First-principles data

CuSnO₂ (P4mm), 2D slab, 1-layer slab | rev-vdW-DF2 (remark: doubtful) | work function 5.33 eV
BaSrTiO₄ (1 0 0) (I4mm), t_film = 3.9 Å | DFT-PBEsol | electron affinity 1.19 eV
ordered Mg₂Sn₀.₅Si₀.₅O₄ (F4̄3m) | rSCAN | computed widest gap near the Fermi level 3.903 eV | computed gap between filled and empty levels 3.903 eV
Hf₄CN (0 1 0) (Cmmm), t_film = 7.6 Å | SevenNet-l3i5 (machine-learned potential) | surface energy 1.16 J/m2
Bi₃SbSe₂Te₄ (Pm) | MACE-MPA-0+D3(BJ) (machine-learned potential) | shear modulus (Hill average) 17.52 GPa | Young's modulus (Hill average) 45.16 GPa
half-Heusler ScPdSb (1 1 0) (F4̄3m), t_film = 4.4 Å | DFT-r2SCAN | ionization energy 4.09 eV
B20 MnSi | r2SCAN+rVV10 (remark: doubtful: it includes the strain energy of another functional's geometry) | formation energy -0.34 eV/atom; vs measured: formation enthalpy -60.7 kJ/mol, or -0.315 eV/atom (298 K)
NiCu (C2/m), (001) surface, 12.6 Å film | AM05 | work function 4.52 eV